DFT results

IrCoCuAl₃ (P4mm), neutral Cu monovacancy (VCu), cell size N_atoms = 24
functional: r2SCAN
average outward displacement of the defect's nearest neighbors: -0.030 Å
maximum host-atom displacement: 0.069 Å

Fe₃Co (Pmma)
functional: PBEsol
lattice constant a: 3.975 Å
cell parameter along the b axis: 2.806 Å
c-axis lattice parameter: 7.975 Å
theoretical density: 8.456 g/cm3
⟨d_NN⟩: 2.431 Å
shortest nearest-neighbor distance: 2.430 Å

ordered Zr₀.₅Ti₀.₅Si (Pmc2₁), (010) slab, thickness t = 5.2 Å
functional: LDA
calculated energy band gap: 0.0 eV

B2 FeCo
functional: PBE
lattice constant a: 2.847 Å
theoretical density: 8.257 g/cm3
⟨d_NN⟩: 2.466 Å
shortest nearest-neighbor distance: 2.466 Å
measured: a = 2.85 Å (B2, 298 K), density 8.2 g/cm³ (wairauite)

Ag₅CuSn₂ (Pm), In incorporated on the Sn sublattice (InSn) (site 2 of 2), 1 of 8 replaced
functional: r2SCAN
DOS near E_F (about ±0.4 eV): 0.247 states/eV per atom

TaSiAs (P4/nmm), neutral Si on the Ta site (SiTa), supercell size: 24 atoms, reference: pure elements
functional: MACE-MPA-0 (machine-learned potential)
E_f: 3.3 eV

Sn₂Si₄C₅Ge (P3m1), neutral C monovacancy (VC) (site 2 of 5), cell size N_atoms = 36
functional: PBE
DOS near E_F (about ±0.4 eV): 0.151 states/eV per atom

K (Im3̄m), (111) slab, thickness t = 7.6 Å
functional: revPBE
surface formation energy: 0.2 J/m2
measured: K (Im-3m): mean surface energy 0.12 J/m²

ordered Mg₀.₅Cd₀.₅ZnSnO₄ (Pm)
functional: PBE
mean atomic volume: 13 Å³ per atom

SnSi₅C₆ (P31m), neutral C on the Si site (CSi) (site 2 of 2), supercell size: 36 atoms, reference: pure elements
functional: PBEsol
E_f: 3.2 eV

T′-Nd₂CuO₄ (I4/mmm), (100) slab, thickness t = 3.9 Å
functional: PBE
E_vac − E_F: 4.1 eV

Ge3Si3N8 (Pm), neutral Ge-on-Si antisite (site 1 of 3), 28-atom cell, from the pure elements
functional: PBE
remark: doubtful: it includes the strain energy of another functional's geometry
E_f: 2.5 eV

MgCd5S3Se3 (Pm), neutral S vacancy (site 3 of 3), 24-atom cell
functional: PBEsol
average outward displacement of the defect's nearest neighbors: -0.230 Å
maximum host-atom displacement: 0.684 Å

Hf2NiCu (Amm2), (010) surface, 6.4 Å film
functional: CHGNet 0.3.0 (machine-learned potential)
surface formation energy: 1.4 J/m2

B3Al2As5 (C2)
functional: PET-MAD-S 1.6 (machine-learned potential)
heat of formation: -0.1 eV atom⁻¹

Ag₂CuAl (Cm)
functional: PBEsol
heat of formation: -0.1 eV atom⁻¹

ordered Ga₀.₅Al₀.₅ (Cm), (010) slab, thickness t = 8.9 Å
functional: PBE
DOS near E_F (about ±0.2 eV): 0.458 states/eV per atom

Cs₃Bi₂AsF₁₈ (P3̄)
functional: LDA
conduction-band effective mass: 1.24 m0

SnGeSi6 (Cm)
functional: GFN1-xTB (tight binding)
mean atomic volume: 23 Å³ per atom

Ga₅AlN₆ (Cm), neutral N monovacancy (VN) (site 6 of 6), cell size N_atoms = 24
functional: PBEsol
remark: doubtful
total magnetic moment per cell: 0.286 μ_B
largest atomic spin magnetic moment: 0.039 μ_B

Ge₂Si₇C₃ (Cm), neutral Ge on the C site (GeC) (site 1 of 3), supercell size: 36 atoms, reference: pure elements
functional: LDA
remark: doubtful: it includes the strain energy of another functional's geometry
E_f: -1.2 eV

Sn2SeTe (R-3m), (11-20) surface, 8.7 Å film
functional: r2SCAN
electron affinity: 3.8 eV

InZrCN, (110) film, about 9 Å thick (on the ordered crystal's own axes)
functional: PBEsol
E_vac − E_F: 3.6 eV

TiSnO₄ (I4̄m2), (100) slab, thickness t = 7.6 Å
functional: r2SCAN
electron affinity: 4.0 eV